* chalcopyrite CuBSe2 (space group I-42d), -3% biaxial strain in the (100) plane: r2SCAN ΔE vs. the undeformed cell 15.01 meV atom⁻¹, avg. in-plane stress (+ = tension) -4.855 GPa
* ordered Mn$_{3}$In$_{0.5}$Ga$_{0.5}$C (space group Fm-3m), +2% [001] uniaxial strain, lateral dimensions fixed: r2SCAN (remark: without LO-TO splitting) highest phonon wavenumber at q = 0 (without LO–TO splitting) 629 cm-1
* VAu$_{4}$ (space group I4/mmm): MACE-MPA-0 (machine-learned potential) bulk modulus K 131 GPa
* TiFeIrIn (space group F-43m): PBEsol ΔE$_{f}$ -0.36 eV/atom
* Al$_{3}$PAs$_{2}$ (space group P3m1), ε$_{biax}$ = +0.8% in the (0001) plane: r2SCAN ΔE vs. the undeformed cell 1.585 meV atom⁻¹, avg. in-plane stress (+ = tension) 1.428 GPa
* ordered Mg$_{0.25}$Cd$_{0.5}$Zn$_{0.25}$Se (space group R3m): r2SCAN minimum optical phonon frequency ω$_{min}$ at the Γ point (imaginary modes negative) 28.38 cm-1
* La$_{2}$Cd$_{4}$Zn$_{2}$GaSn (space group C222), using the La$_{2}$Au$_{4}$Zn$_{2}$GaSn cell parameters: PET-MAD-S 1.6 (machine-learned potential) (remark: doubtful: it relaxed to a cell whose proportions differ from the given one's by over 8%) minimum optical phonon frequency ω$_{min}$ at the Γ point (imaginary modes negative) -27.85 cm-1
* BaBe2As2 (space group I4/mmm): PBEsol (remark: without LO-TO splitting) highest phonon wavenumber at q = 0 (without LO–TO splitting) 513 cm-1
* rhombohedral Ca3SiO5 (space group R3m), -0.5% uniaxial strain along [0001]: PBEsol ΔE vs. the undeformed cell 0.150 meV atom⁻¹, uniaxial stress (tension positive) -0.713 GPa
* BaCdO$_{2}$ (space group Pnma): r2SCAN ΔE$_{f}$ -2.05 eV/atom
* BeAl$_{2}$Te$_{4}$ (space group I-4): HSE06 computed band gap E$_{g}$ 2.47 eV
* Hf$_{2}$Pd$_{3}$Ag (space group P4mm): OFR2 DOS within ~0.4 eV of E$_{F}$ 0.398 states/eV per atom